DFT results

According to PBEsol+D3(BJ), AlAsO₄ (P2₁, #4) has a me* of 0.56 m₀. According to r2SCAN+D3(BJ), ordered SiSbTe₂.₅Se₀.₅ (P1, #1) has a me* of 0.15 m₀. According to r2SCAN, ZnB₂SiO₆ (R3̄, #148) has a me* of 0.66 m₀. According to r2SCAN+D3(BJ), Zn₆SeTe₅ (R3, #146) has a me* of 0.13 m₀. According to TASK, YInSi2O7 (C2) has a me* of 0.57 m₀. According to PBEsol, Pb₆Se₅Te (C2/m, #12) (remark: doubtful: the gap is so narrow that the bands may be inverted) has a me* of 0.11 m₀. At the PBEsol level, ordered RhAsSe₀.₇₅S₀.₂₅ (R3, #146) shows a me* of 0.42 m₀. At the rVV10 level, ZrHf2S2Se4 (P-3m1) shows a me* of 0.48 m₀. According to r2SCAN, Al₄BP₅ (R3m, #160) has a me* of 0.21 m₀. According to WC, Ag₂MgSiTe₄ (I4̄, #82) has a me* of 0.10 m₀. According to SOGGA, ZnV2O6 (Amm2) has a me* of 1.52 m₀. According to WC, half-Heusler BiNiY (F4̄3m, #216) (remark: doubtful: the gap is so narrow that the bands may be inverted) has a me* of 0.70 m₀. At the r2SCAN level, Ca₂P₂O₇ (C2/m, #12) shows a me* of 0.53 m₀. According to LDA, Ba₄AsSe₂I (P2/m, #10) (remark: doubtful: the gap is so narrow that the bands may be inverted) has a me* of 0.33 m₀. According to PBEsol, AlCoVLi (F4̄3m, #216) (remark: doubtful: the gap is so narrow that the bands may be inverted) has a me* of 0.50 m₀. At the mTASK level, KBr2Cl (R-3m) shows a me* of 1.65 m₀. At the PBEsol level, SnCaSr₂Se₄ (P2/m, #10) (remark: doubtful) shows a me* of 0.41 m₀. At the r2SCAN level, ordered Ba₀.₅Sr₀.₂₅Ca₀.₂₅Te (Cmmm, #65) (remark: doubtful) shows a me* of 0.38 m₀. According to r2SCAN, Y3LuNi4Sb4 (P-43m) has a me* of 0.74 m₀. According to TASK, ordered In₀.₂Ga₀.₂Al₀.₆N (Imm2, #44) has a me* of 0.29 m₀. According to PBEsol, Ta₂Sr₂O₇ (C2/m, #12) has a me* of 2.03 m₀. At the HLE17 level, ZnCs₂SiTe₄ (I4̄2m, #121) shows a me* of 0.58 m₀. According to HSE06, ordered CdGeAs₀.₅P₁.₅ (C2, #5) has a me* of 0.09 m₀. According to PBEsol+D3(BJ), NaLiCs2S2 (C2/m) has a me* of 0.31 m₀.